Simulation summary

MgTiAu4 [Cmmm, #65]; rVV10; density of states within about 0.2 eV of the Fermi energy 0.393 states/eV per atom
LaAl2Si2 [P-3m1, #164], (0001)-plane biaxial strain: +3%; r2SCAN+rVV10; density of states within about 0.2 eV of the Fermi energy 0.351 states/eV per atom; strain energy 14.44 meV/atom; mean in-plane stress σ∥ (positive = tensile) 3.471 GPa